Computed values

Within r2SCAN, an O atom (bonded to 1 In, 1 Ga and 1 Zn; 2.70 Å from the defect) at an O vacancy holding one H (charge +1; as H on metal; the missing O was bonded to 1 In and 2 Ga; nearest metals In at 2.0 Å, Ga at 2.7 Å, Ga at 2.9 Å, Zn at 3.2 Å and Zn at 3.3 Å) in amorphous InGaZnO4 of low density (4.75 g/cm³) (remark: not checked against measurements; a learned potential made the glass; includes a lasting rearrangement of the glass; without the cell's charged background, about 0.2 eV higher per unit of positive charge; with the core hole its sign may differ) is found to have an initial-state O 1s core-level binding energy shift relative to the O average in the defect-free film of 0.42 eV and an initial-state O 1s core-level shift (CLS) from the same atom's binding energy in the pristine structure of 0.22 eV.